formula & case & functional & remark & result \\
\hline
reaction SiH3Cl* → SiH3* + Cl* on Si-terminated MnP-type RhSi(011) (axes b < a < c) precovered with 4.4 CH2CHCH2 per nm² & in-plane cell area 1.58 nm² & harmonic transition-state theory on r2SCAN+rVV10//rev-vdW-DF2 & the same calculation in rev-vdW-DF2 missed its lab check on clean surfaces' barriers; an adsorbed state may be short-lived; the layer rearranges into a higher form than its reference, and a lower one may exist; the path may rise further; only an estimate, as no saddle converged & lg(k$_{fwd}$/s⁻¹) at 200 °C -2.1; lg(k$_{fwd}$/s⁻¹) at 300 °C 0.3; lg(k$_{fwd}$/s⁻¹) at 400 °C 1.9 \\
step from cyclo[C(O)CCH$_2$CH$_2$CHCCH$_2$CH$_2$]* and O* (initial state) to cyclo[C(O)CCHCH$_2$CHCCH$_2$CH$_2$]* and OH* (final state) on the Pt(111) facet & - & harmonic transition-state theory on r2SCAN+rVV10//rev-vdW-DF2 & the same calculation in rev-vdW-DF2 missed its lab check on barriers & log10 of the site-normalized forward rate constant in s⁻¹ at unit coverages, 200 °C 2.0; log10 of the site-normalized forward rate constant in s⁻¹ at unit coverages, 300 °C 4.0; log10 of the site-normalized forward rate constant in s⁻¹ at unit coverages, 400 °C 5.3; log10 of the reverse rate constant in s⁻¹ at 300 °C, per site at unit coverages -0.4 \\
the reaction Ti(N(CH3)2)2Cl2* → Ti(N(CH3)2)Cl2* + N(CH3)2* on Si-terminated C54-TiSi2(111) precovered with 8.8 Cl per nm² & 1.36 nm² cell & harmonic transition-state theory on rev-vdW-DF2 & this method missed its lab check on clean surfaces' barriers; the surface itself rearranges; the layer rearranges into a lower form than its reference; counts from the reactant's rearranged layer; the top may be too high, as its layer is in a higher form than the reactant's; the search may have missed a lower arrangement of the layer; may include a further rebuilding of the surface; DFT didn't follow the whole path; may be too fast, as any rise to the separated fragments isn't counted & lg(k$_{fwd}$/s⁻¹) at 200 °C -32.4; lg(k$_{fwd}$/s⁻¹) at 300 °C -25.4; lg(k$_{fwd}$/s⁻¹) at 400 °C -20.4 \\
dissociation of adsorbed Ni(CO)$_4$ into adsorbed Ni(CO)$_3$ and CO on Si-terminated NiSi$_2$(111) with 5.2 preadsorbed I atoms per nm² & in-plane cell area 1.15 nm² & harmonic transition-state theory on optB88-vdW//rev-vdW-DF2 & the same calculation in rev-vdW-DF2 missed its lab check on clean surfaces' barriers; only an estimate, as no saddle converged; may be too fast, as any rise to the separated fragments isn't counted & lg(k$_{fwd}$/s⁻¹) at 200 °C -0.5; lg(k$_{fwd}$/s⁻¹) at 300 °C 1.3; lg(k$_{fwd}$/s⁻¹) at 400 °C 2.6; log10 of the reactive uptake coefficient at 300 °C, excluding site blocking by the layer -10.8 \\
RuO$_4$* → RuO$_3$* + O* over RuSi(110) in the CsCl structure type, Ru/Si-terminated, carrying 7.2 CH$_3$/nm² & in-plane cell area 0.97 nm² & harmonic transition-state theory on r2SCAN+rVV10//rev-vdW-DF2 & the same calculation in rev-vdW-DF2 missed its lab check on clean surfaces' barriers; the surface itself rearranges; an adsorbed state may be short-lived; no saddle, and the path may rise further; may be too fast, as any rise to the separated fragments isn't counted & lg(k$_{fwd}$/s⁻¹) at 200 °C 9.2; lg(k$_{fwd}$/s⁻¹) at 300 °C 9.8; lg(k$_{fwd}$/s⁻¹) at 400 °C 10.2 \\
the reaction Co(iPr-amd)2* → Co(CH3CH(CH3)NC(CH2)NCH(CH3)CH3)(iPr-amd)* + H* on Si-terminated CoSi2(111) precovered with 16.1 Si per nm² & 1.49 nm² cell, iPr-amd: N,N'-diisopropylacetamidinate & harmonic transition-state theory on r2SCAN+rVV10//rev-vdW-DF2 & the same calculation in rev-vdW-DF2 missed its lab check on clean surfaces' barriers; may be too fast, as any rise to the separated fragments isn't counted; may be bound too weakly, as this method favours another spin & lg(k$_{fwd}$/s⁻¹) at 200 °C 2.4; lg(k$_{fwd}$/s⁻¹) at 300 °C 4.4; lg(k$_{fwd}$/s⁻¹) at 400 °C 5.7; log10 of the reactive uptake coefficient per gas-surface collision at T = 300 °C -5.5 \\
the reaction SiI3OCH(CH3)2* → SiI2OCH(CH3)2* + I* on Si/Ti-terminated Ti5Si3(0001) & - & harmonic transition-state theory on r2SCAN+rVV10//rev-vdW-DF2 & the same calculation in rev-vdW-DF2 missed its lab check on barriers; run without spin, with rev-vdW-DF2's change with spin added; the program warned about an electronic state; an adsorbate has partly split; it probably has a faster way to split & lg(k$_{fwd}$/s⁻¹) at 200 °C 11.4; lg(k$_{fwd}$/s⁻¹) at 300 °C 11.6; lg(k$_{fwd}$/s⁻¹) at 400 °C 11.7 \\
reaction Al(CH3CH(CH2)CH3)2(hfac)* → Al(CH3CH(CH2)CH3)(hfac)* + CH3CH(CH2)CH3* on Al/Cu-terminated η2-CuAl(001) (axes b < c < a) & hfac: hexafluoroacetylacetonate & harmonic transition-state theory on RPBE//rev-vdW-DF2 & an earlier saddle may be higher & lg(k$_{fwd}$/s⁻¹) at 200 °C 10.2; lg(k$_{fwd}$/s⁻¹) at 300 °C 10.6; lg(k$_{fwd}$/s⁻¹) at 400 °C 10.9; log10 of the reverse rate constant in s⁻¹ at 300 °C, per site at unit coverages 2.0; log10 of the reactive uptake coefficient per gas-surface collision at T = 300 °C -5.1 \\
reaction Ru(cymene)(chd)* → Ru(cymene)* + chd* on Ru(0001) precovered with 3.8 NH per nm² & 1.59 nm² cell, chd: 1,3-cyclohexadiene, cymene: p-cymene & harmonic transition-state theory on RPBE//rev-vdW-DF2 & the path may rise further; only an estimate, as no saddle converged; may be too fast, as any rise to the separated fragments isn't counted; the reactant is unbound in this method, so this means little & lg(k$_{fwd}$/s⁻¹) at 200 °C -9.2; lg(k$_{fwd}$/s⁻¹) at 300 °C -5.4; lg(k$_{fwd}$/s⁻¹) at 400 °C -2.7 \\
AlH(CH$_3$)$_2$* → Al(CH$_3$)$_2$* + H* on Sc-precovered Al/Sc-terminated Al$_3$Sc(111) (10.3 Sc/nm²) & in-plane cell area 1.16 nm² & harmonic transition-state theory on optB88-vdW//rev-vdW-DF2 & the same calculation in rev-vdW-DF2 missed its lab check on clean surfaces' barriers; the program warned about an electronic state; it may split as it lands & lg(k$_{fwd}$/s⁻¹) at 200 °C 12.7; lg(k$_{fwd}$/s⁻¹) at 300 °C 12.8; lg(k$_{fwd}$/s⁻¹) at 400 °C 13.0 \\
MoO$_2$Br$_2$* → MoOBr$_2$* + O* on H-precovered, Si-terminated Mo$_3$Si(110) (14.8 H/nm²) & in-plane cell area 1.35 nm² & harmonic transition-state theory on optB88-vdW//rev-vdW-DF2 & the same calculation in rev-vdW-DF2 missed its lab check on clean surfaces' barriers; the layer rearranges into a higher form than its reference, and a lower one may exist; the barrier may be too high, as the path starts above the reactants' lowest state; may be too fast, as any rise to the separated fragments isn't counted & lg(k$_{fwd}$/s⁻¹) at 200 °C -0.4; lg(k$_{fwd}$/s⁻¹) at 300 °C 2.0; lg(k$_{fwd}$/s⁻¹) at 400 °C 3.7 \\
the reaction Rh(hfac)(CO)2* → Rh(CF3C(O)CC(CF3)O)(CO)2* + H* on Rh(111) precovered with 15.9 Zn per nm² & 1.57 nm² cell, hfac: hexafluoroacetylacetonate & harmonic transition-state theory on rev-vdW-DF2 & this method missed its lab check on clean surfaces' barriers; the barrier may be too high, as the path starts above the reactants' lowest state; may be too fast, as any rise to the separated fragments isn't counted & lg(k$_{fwd}$/s⁻¹) at 200 °C -11.4; lg(k$_{fwd}$/s⁻¹) at 300 °C -6.9; lg(k$_{fwd}$/s⁻¹) at 400 °C -3.7; log10 of the reactive uptake coefficient per gas-surface collision at T = 300 °C -17.3 \\